r²SCAN+D3(BJ) run on ordered SnS1.6Se0.4 in P-3m1, No. 164, Br substituting for S (site 3 of 4), 1 in every 24 substituted (remark: doubtful: the moment doesn't fit the electron count, so bands are partly filled on this k-mesh) finished: net spin moment of the cell = 0.520 μB, largest spin moment on one atom = 0.047 μB
DFT-LDA run on magnesium palladium copper oxide (MgPdCuO4) in Imma, No. 74, neutral Mg on the Pd site, 28 atoms per supercell (remark: doubtful: the moment doesn't fit the electron count, so bands are partly filled on this k-mesh) finished: net spin moment of the cell = 4.546 μB, largest spin moment on one atom = 0.580 μB
DFT (PBEsol) run on HgCd6S4Se3 in R3m, No. 160, neutral Hg on the S site (site 1 of 4), 42 atoms per supercell (remark: doubtful) finished: net spin moment of the cell = 0.222 μB, largest spin moment on one atom = 0.023 μB
DFT (PBEsol) run on ordered Ga0.8Al0.2P0.4As0.6 in P1, No. 1, neutral Ga-site vacancy (site 3 of 4), 30 atoms per supercell (remark: doubtful) finished: net spin moment of the cell = 0.180 μB, largest spin moment on one atom = 0.027 μB
r²SCAN+rVV10 run on Tl2ZrCl4Br2 in C2/m, S substituting for Br, 1 in 8 finished: net spin moment of the cell = 1 μB, largest spin moment on one atom = 0.594 μB
GAM run on indium gallium aluminum phosphide (In3GaAl3P7) in Cm, No. 8, neutral In-site vacancy (site 1 of 3), 42 atoms per supercell (remark: doubtful) finished: net spin moment of the cell = 1.054 μB
DFT (PBEsol) run on zinc indium vanadium oxide (ZnIn2VO6) in P1, No. 1, Se substituting for O (site 3 of 6), 1 in every 18 substituted finished: net spin moment of the cell = 2.944 μB, largest spin moment on one atom = 1.044 μB
r2SCAN meta-GGA run on copper niobium oxide (Cu3Nb2O8) in P-1, No. 2, Sc substituting for Cu (site 2 of 2), 16.7% Sc doping (remark: not the ground state; doubtful: two programs disagree under PBEsol) finished: net spin moment of the cell = 4 μB
r2SCAN meta-GGA run on MnTlAsI6 in P312, No. 149, neutral As self-interstitial, 27 atoms per supercell finished: net spin moment of the cell = 14 μB, largest spin moment on one atom = 4.607 μB
optB88-vdW run on epsilon-InSe, Au substituting for Se (site 1 of 2), 1 in every 16 substituted (remark: doubtful) finished: net spin moment of the cell = 0.946 μB
DFT-LDA run on In2ZnS2Se2 in P1, No. 1, As substituting for Se (site 2 of 2), 1 in every 10 substituted finished: net spin moment of the cell = 1 μB, largest spin moment on one atom = 0.691 μB
optPBE-vdW run on thallium zirconium sulfide (Tl4ZrS4) in C2/m, No. 12, Zn substituting for Tl (4-fold site), 1 in every 12 substituted (remark: doubtful: the k-mesh, or the interpolation on it, may be too coarse) finished: net spin moment of the cell = 0.379 μB, largest spin moment on one atom = 0.017 μB
r2SCAN meta-GGA run on M-type GdTaO4 in C2/c, W substituting for Gd, 1 in 4 finished: net spin moment of the cell = 24 μB, largest spin moment on one atom = 6.928 μB
PBEsol+SOC run on MnMgC2O6 in R-3, No. 148, Fe substituting for Mn, 1 in every 4 substituted finished: net spin moment of the cell = 19 μB, largest spin moment on one atom = 4.501 μB, largest orbital moment on one atom, in size = 0.697 μB
r²SCAN+rVV10 run on chalcopyrite GaCuS2 in I-42d, No. 122, Sc substituting for Cu, 1 in every 10 substituted (remark: doubtful) finished: net spin moment of the cell = 1.926 μB
RS-DDH run on cadmium mercury zinc selenide (Cd2HgZn3Se6) in P3m1, No. 156, neutral H interstitial defect, 36 atoms per supercell (remark: doubtful) finished: net spin moment of the cell = 0.500 μB, largest spin moment on one atom = 0.089 μB